Within rVV10, a neutral Ge-on-In antisite defect in trigonal Ge<sub>2</sub>BiInTe<sub>5</sub> in P3m1, no. 156 (36-atom simulation cell, with respect to the elemental phases) is found to have a formation enthalpy of 0.17 eV.
A neutral missing S atom (site 1 of 2) in triclinic Sb<sub>6</sub>S<sub>2</sub>Se<sub>4</sub>Te<sub>3</sub> in P1, no. 1 (30-atom simulation cell, with respect to the elemental phases) was studied in HSE06+D3(BJ) (remark: doubtful: it includes the strain energy of another functional's geometry), where its formation enthalpy equals 1.88 eV.
Within r²SCAN+D4, a neutral missing P atom (site 2 of 2) in monoclinic ordered InP<sub>0.4</sub>Sb<sub>0.6</sub> in Cm, no. 8 (40-atom simulation cell, with respect to the elemental phases) (remark: doubtful) is found to have a formation enthalpy of 2.25 eV.
Within r²SCAN+SOC, a neutral Ca vacancy (next to 8 Ca and 6 In) in Ca4In3 in R-3 (28-atom cell, In-rich) (remark: doubtful: it includes the strain energy of another functional's geometry) is found to have a formation enthalpy of -0.48 eV.